Computed values

We ran G0W0 from r2SCAN, with the vacuum from r2SCAN on a (110)-oriented surface of cassiterite (SnO2) and found that its IP (G0W0) is 9.59 eV and its G0W0 electron affinity is 6.28 eV. In experiments on SnO2 (P42/mnm), the ionisation energy is 8.6 eV and the electron affinity is 4.8 eV.